Computed values

When the platinum monogermanide/InAlP2(001) interface is calculated with r²SCAN with HSE06 band edges (remark: this method failed a lab check: a barrier's change between two contacts on one III–V crystal; this method failed a lab check: a barrier's change between two nitrides or other such compounds on Si or Ge), the electron injection barrier is 1.33 eV and the hole injection barrier is 0.90 eV.
When the VPt2/AlGaN2(10-10) interface is calculated with r²SCAN with HSE06 band edges (remark: this method failed its lab check), the electron injection barrier is 1.87 eV and the hole injection barrier is 2.32 eV.
We ran r²SCAN on Ge_Si at the C49-TiSi2(010)/Si(001) interface (1.69×10¹⁴ atoms/cm²) (remark: an idealized interface; this method failed its lab check) and found that its Schottky barrier height for electrons is 0.41 eV and its p-type SBH is 0.37 eV.
We ran r²SCAN+rVV10 with HSE06 band edges on Sb(0001) on SrSnO3(001) (orthorhombic perovskite structure) and found that its electron injection barrier is 0.30 eV.